Simulation summary

Q: What does counterpoise-corrected MP2/CBS with CCSD(T) correction for pairs give for (HF)2(HCl)(HBr)(H2S)?
A: The nonadditive fraction of the interaction energy is 32.5 %.

Q: What does counterpoise-corrected MP2/CBS with CCSD(T) correction for pairs give for the (HF)(H2O)(CH3OH) structure?
A: The nonadditive fraction of the interaction energy is 16.5 % and the binding energy E_b of the least strongly bound monomer is 44.6 kJ mol⁻¹.